Calculated properties

InGaZnO4 in the amorphous phase, Ga atom (bonded to 5 O; 3.99 Å from the defect) at interstitial H (charge -1; as H on metal; nearest metals Zn at 1.7 Å, In at 1.9 Å, Zn at 2.4 Å, In at 3.1 Å and Ga at 3.5 Å) by r²SCAN (remark: such values missed their lab check; a learned potential made the glass; usually not the lowest form at this charge) → ⁷¹Ga quadrupole coupling constant (C_Q) -26.7 MHz, quadrupolar asymmetry parameter η_Q 0.17